Calculations on a substitutional Gd dopant (GdRh) in Rh (1-in-27 replacement) with DFT (r2SCAN) yield a D(E) averaged from about 0.4 eV below to about 0.4 eV above EF of 1.351 states/eV per atom, a spin polarization around the Fermi energy of 0.17 %, a total magnetization of the cell of 6.582 μ_B and a highest spin moment of any atom of 6.999 μ_B.
With PET-OMAD-S+D3(BJ) (machine-learned potential), we obtain for the (100) facet of Cs2H4Pt (space group P4_2/mnm, no. 136) (9.1 Å thin film) a surface energy σ of 0.33 J m-2.
With vdW-DF3-opt2, we obtain for brownmillerite In2O5Sr2 (space group Ima2, no. 46) a calculated largest energy gap near the Fermi level of 0.929 eV and a calculated HOMO-LUMO gap of 0.929 eV.
Calculations on the (110) surface of Ru2RhPt (space group P4mm) (7.6 Å film) with WC yield a D(E) averaged from about 0.2 eV below to about 0.2 eV above EF of 1.305 states/eV per atom.
With DFT-LDA, we obtain for a Zn atom occupying an Al lattice site (ZnAl) (site 2 of 2) in AlAs3Ga2 (space group R3, no. 146) (1-in-4 replacement) (remark: doubtful: it includes the strain energy of another functional's geometry) a ΔE_sub of 1.05 eV.
With DFT (r2SCAN), we obtain for the (10-10) surface of Y2HfN3 (space group P-3m1) (8.6 Å film) a D(E) averaged from about 0.2 eV below to about 0.2 eV above EF of 0.300 states/eV per atom.
With DFT-LDA, we obtain for the (10-11) facet of alpha-B (space group R-3m, no. 166) (4.0 Å thin film) a VBM depth below vacuum of 5.39 eV.
Calculations on the (0001) facet of C2Nb3 (space group R-3c, no. 167) (15.0 Å thin film) with DFT-LDA yield a WF of 4.98 eV.
With AM05, we obtain for a Bi atom occupying a Sb lattice site (BiSb) (site 2 of 3) in Al2In2PSb3 (space group P1, no. 1) (1-in-12 replacement) (remark: doubtful: it includes the strain energy of another functional's geometry) a ΔE_sub of 0.49 eV.
With DFT (PBEsol), we obtain for Sc substituting for Ti (site 1 of 2) in Ti2MoC3 (space group Pnma) (1 in 16) a ΔE_sub of 0.60 eV.
Calculations on B substituting for Zn in Zn2SiO4 phase II (1 in 12) with hybrid DFT (HSE06) (remark: doubtful: it includes the strain energy of another functional's geometry) yield a ΔE_sub of 1.95 eV.
Calculations on a Co atom occupying an Ir lattice site (CoIr) in Ir3Mo (space group P6_3/mmc, no. 194) (1-in-18 replacement) with DFT (r2SCAN) yield a ΔE_sub of 0.73 eV.
Calculations on InPd2SbZr2 (space group I-42d, no. 122) with hybrid DFT (HSE06) yield a reciprocal of the direction-averaged inverse hole effective mass of 0.549 m_0.
Calculations on CdMgTe3Zn (space group Cm, no. 8) with HISS+SOC yield a calculated smallest direct gap of 2.274 eV.
Calculations on the (101) facet of Au2InZr3 (space group P4/mmm, no. 123) (12.0 Å thin film) with hybrid DFT (HSE06) (remark: doubtful: it includes the strain energy of another functional's geometry) yield a surface energy σ of 1.67 J m-2.
With hybrid DFT (HSE06), we obtain for AlAs2Ga3InP3 (space group Cm, no. 8) a formation enthalpy of -0.48 eV atom⁻¹.